Task: estimate the RPBE on rescaled r2SCAN geometries result for an additional F atom in a-Ti35Al15N50 (in one cell, at the highest saddle of the easiest endless path, with nearby atoms Al 1.82, Ti 2.06, Ti 2.26, Ti 2.30, Ti 2.49, Ti 2.60 Å away, without zero-point energy) (remark: not checked against measurements; for H in metallic glasses such barriers are mostly above the measured ones; a learned potential made the glass).
Answer: activation energy of permeability (per atom, from F2 gas) -1.35 eV and energy barrier to diffusion E_diff 3.07 eV

Task: estimate the RPBE on rescaled r2SCAN geometries result for an additional C atom in a-Ti42Si8N50 (mean over cells, without zero-point energy) (remark: not checked against measurements; the glass itself settled at a saddle, which makes this unsure; for H in metallic glasses such barriers are mostly above the measured ones; a learned potential made the glass).
Answer: activation energy of permeation (per atom, from diamond) 2.94 eV

Q: What does r²SCAN give for an additional H atom in a-W2N (in one cell, at the highest saddle of the easiest endless path, with nearby atoms W 1.77, W 1.83, W 1.86 Å away, without zero-point energy) (remark: not checked against measurements; for H in metallic glasses such barriers are mostly above the measured ones; a learned potential made the glass)?
A: The activation energy of permeability (per atom, from H2 gas) is 1.06 eV.